tetragonal Ag2AlBS4 (I-4, #82) was studied in HSE06 hybrid DFT, where its calculated Eg (direct) equals 3.45 eV.
Within r2SCAN meta-GGA, orthorhombic Hf3W2MoB4 (Amm2, #38) is found to have a total magnetic moment per atom of 0.00 μ_B/atom.
Mo2O3 (C2/m) was studied in r2SCAN meta-GGA, where its shear modulus μ equals 130 GPa and its Young's modulus of elasticity equals 321 GPa.
Within DD-RSH-CAM with spin-orbit coupling, tetragonal CaCdZn2S4 (I-42m, #121) is found to have a calculated band gap of 3.82 eV.